TASK predicts that B on Si's site with added H near the interface of nitrided SiO2 on the polar faces of 4H-SiC (3.7 Å into the 4H-SiC from interface 1, the Si face, (0001), of 4H-SiC against nitrided SiO2) (remark: one site in one model; one charge is only metastable; the same calculation in HSE06 missed its lab check) has a transition level above valence band of 4H-SiC (0/-1) of 3.31 eV.